{"formula": "O vacancy with added 2 H near the interface of SiO2 on Si0.75Ge0.25(110) strained to Si", "case": "0.3 Å deep in a-SiO₂, measured from interface 1", "xc": "HSE06", "remark": "one site in one model; this method missed its lab check", "Fermi contact coupling of 29Si at the atom carrying the most spin, charge state -1 [MHz]": -289.3}
{"formula": "Ru(0001) with 0.25 ML of O in hcp hollows, (2×2)", "case": "gain peak (mostly the antisymmetric C-H stretch of CH3 bonded to N; the lower in wavenumber of 2 such) in the infrared difference spectrum (after less before, reacting groups only, field normal to the surface, 20 cm-1 line width) of the step Hf(NMe2)4 → Hf(NMe2)3* + NMe2*, supercell cross-section 1.0 nm²", "xc": "r2SCAN+rVV10", "remark": "such values missed their lab check in r2SCAN+rVV10; the product may have lower forms", "wave number (harmonic) [cm⁻¹]": 3046}
{"formula": "galena (PbS)", "sg": "Fm-3m", "case": "Ga on Pb's site", "xc": "r2SCAN+rVV10", "shortest Ga–S bond length, q = +1 [Å]": 2.30, "Ga dopant offset from the lattice site at q = +1 [Å]": 0.68}
{"formula": "tetragonal BaO₃Ti", "case": "Ir(Ti)", "xc": "G0W0@r2SCAN + r2SCAN relaxation energies", "remark": "the perfect host is probably unstable at 0 K; spin-orbit coupling matters here, and is left out; less sure for a partly filled d or f shell; a charge may not be stable; the host's gap is unsure; not converged with the cell's size; not checked against measurements", "charge-state transition level (−/0) referenced to the VBM [eV]": 1.63}
{"formula": "the reaction Co(iPr-dad)2* → Co(CH3CH(CH3)NCHCNCH(CH3)CH3)(iPr-dad)* + H* on Co/Si-terminated CoSi(100) precovered with 3.8 I per nm²", "case": "1.56 nm² cell, iPr-dad: 1,4-diisopropyl-1,4-diazabutadiene", "xc": "optB88-vdW//rev-vdW-DF2", "remark": "the same calculation in rev-vdW-DF2 missed its lab check on clean surfaces' barriers; the search may have missed a lower arrangement of the layer", "activation energy from the adsorbed reactant [eV]": 0.94}
{"formula": "beta-Ga2O3", "sg": "C2/m", "case": "Ca on Ga's site next to Zn on Ga's site, in its lowest form at each charge", "xc": "r2SCAN", "remark": "the supercell may bias an open shell's anisotropy; not checked against measurements", "algebraically smallest eigenvalue of Pij, the elastic dipole tensor, in the -1 charge state with EF at the valence-band edge (positive if the crystal expands) [eV]": 12.5, "intermediate principal double-force moment of the defect (elastic dipole, positive = expansive), charge -1, Fermi level at the top of the valence band [eV]": 17.7, "maximum eigenvalue of the elastic dipole tensor Pij for q = -1 and EF = E_VBM (positive = expansive) [eV]": 20.8}
{"formula": "NH₂/OH/NH-terminated a-Si₂N₂O (1.7, 3.4 and 3.4 groups/nm², respectively)", "case": "etch step (*N)(*O)2Si(NH2) + HF(g) + NH3(g) → (*N)(*O)SiF(NH2) + *OH + NH3(g) (HF breaking the Si-O back bond, with NH3 as the proton's relay), attack on the 1.63 Å bond of the Si with pre-reaction bonds to O (1.63, 1.64 Å) and N (1.71, 1.72 Å), in a cell of 1.18 nm²", "xc": "r2SCAN+rVV10", "remark": "its edge-sharing tetrahedra may be unusually reactive; one patch of a glass that a learned potential made; one site of one small amorphous model; the surface is metastable, as it has a lower form", "highest occupied energy level of the slab relative to vacuum after the reaction step and removal of any gaseous product [eV]": -5.79, "vacuum-referenced energy of the slab's lowest unoccupied state after reaction and desorption of any volatile product [eV]": -1.29, "Δμ per cell along the outward normal (final minus initial surface, any gaseous product removed) [e Å]": -0.11}
{"formula": "extra carbon atom in an interstitial position near the Al₂O₃/SiC(0001) boundary (4H polytype)", "case": "5.4 Å inside 4H-SiC at interface 2 with Al₂O₃ (C face, (000-1)), bonds to 1 C plus 2 Si in the +2 charge state and to 4 Si in the -2 charge state", "xc": "HSE06", "remark": "one site in one model; its depth differs with its charge; this method missed its lab check", "Fermi contact term of the C-13 hyperfine interaction on the highest-spin-density atom, charge state -1 [MHz]": 37.0}
{"formula": "amorphous oxide with a metal composition of In:Ga:Zn = 5:1:3", "case": "O atom (bonded to 1 In, 1 Ga and 2 Zn; 2.61 Å from the defect) at an O vacancy holding two H (charge +2; as one H on metal and a hydroxyl; the missing O was bonded to 2 In and 2 Zn; nearest metals In at 1.9 Å, Zn at 2.1 Å, Zn at 2.2 Å, In at 2.6 Å and Zn at 3.7 Å)", "xc": "LAK on r2SCAN geometries", "remark": "such values missed their lab check; a learned potential made the glass", "NQCC C_Q for ¹⁷O [MHz]": 2.63}
{"formula": "aqueous oxidation of the Si-H bond of Si(OSiH3)2(SiH3)-H (a cluster model of silicon's native oxide) by H2O2 with F⁻", "case": "extra explicit H2O: 3, etchant: 1 M and preassociated, oxidation: multistep", "xc": "r2SCAN-D4/SMD//B3LYP-D4", "remark": "this method missed its lab check", "Gibbs free energy barrier at 25 °C (largest rise from the reactants or any preceding minimum) [kJ/mol]": 44.2, "per-bond log10 TST rate (rate in s⁻¹) for 1 M preassociated etchant at T = 25 °C": 5.0}
{"formula": "gaseous BMe2(NEt2)", "case": "name: (diethylamino)dimethylborane", "xc": "binary-encounter-Bethe (BEB) theory on G0W0 levels//ωB97X-D3(BJ)", "remark": "not checked against measurements", "total electron ionization cross section at 70 eV [Å²]": 22.7, "total electron ionization cross section at 100 eV [Å²]": 22.0, "total electron ionization cross section at 200 eV [Å²]": 17.3, "total electron ionization cross section at 500 eV [Å²]": 10.0, "total electron ionization cross section at 1000 eV [Å²]": 6.06}
{"formula": "amorphous In-Ga-O with In:Ga = 1:2", "case": "O atom (bonded to 3 Ga at 1.85 to 1.91 Å), quenched structure 7, no defects", "xc": "r2SCAN with semicore states", "remark": "such values missed their lab check; a learned potential made the glass", "NQCC C_Q for ¹⁷O [MHz]": 5.61}
{"formula": "o-HfO₂", "sg": "Pca2₁", "case": "La(Hf), charge 0, spin 1/2, about C1 symmetry, nucleus: O with 1 O at 2.08 Å and 4 Hf at 2.19 to 2.32 Å, 2.08 Å from the atom with the most spin", "xc": "r2SCAN on HSE06 geometries", "remark": "a lower, rearranged state exists; the electron may be partly the host's own", "¹⁷O nuclear quadrupole coupling e²Qq/h [MHz]": -5.76, "spin-up minus spin-down electron count in the atom's Voronoi cell [electrons]": 0.372}
{"formula": "gaseous PEt2", "case": "name: diethylphosphorus", "xc": "binary-encounter-Bethe (BEB) theory on G0W0 levels//ωB97X-D3(BJ)", "remark": "not checked against measurements", "total electron ionization cross section at 10 eV [Å²]": 0.351, "total electron ionization cross section at 12 eV [Å²]": 1.09, "total electron ionization cross section at 15 eV [Å²]": 2.85, "total electron ionization cross section at 20 eV [Å²]": 6.64, "total electron ionization cross section at 30 eV [Å²]": 11.9, "total electron ionization cross section at 50 eV [Å²]": 15.8}
{"formula": "Hf", "sg": "P6₃/mmc", "case": "Be solute", "xc": "PBEsol on r2SCAN geometries", "remark": "the same calculation in r2SCAN missed its lab check on differences between solutes", "Q_vac (equilibrium, from the most stable site) [eV]": 3.25}
{"formula": "Al₂Pt", "sg": "Fm-3m", "case": "fluorite structure, uniaxial tension along [110], all other stress components relaxed", "xc": "r2SCAN", "remark": "past the first instability in r2SCAN", "volume change at 17.5% tensile strain [%]": 9.5}